Calculated properties

Calculations on Sb on Mg's site in MgAl2O4 spinel (Fd-3m) with DFT (r2SCAN) yield a shortest Sb–O bond length, q = +3 of 1.88 Å, a distance of the Sb atom from the lattice site, charge +3 of 0.00 Å, a shortest Sb–O bond length, q = +2 of 1.97 Å, a distance of the Sb atom from the lattice site, charge +2 of 0.00 Å, a shortest Sb–O bond length, q = -1 of 2.10 Å and a distance of the Sb atom from the lattice site, charge -1 of 0.47 Å.